First-principles data

Formula, System, Method, Remark, Quadrupole coupling C_Q of ¹⁷O [MHz]
InGaZnO₄ quenched into the amorphous state at 270 K ps⁻¹, "O atom (bonded to 1 In, 1 Ga and 1 Zn at 1.86 to 2.08 Å), sample 7, generated by quenching, no defect introduced", HSE06 on r²SCAN geometries, such values missed their lab check; a learned potential made the glass, 5.38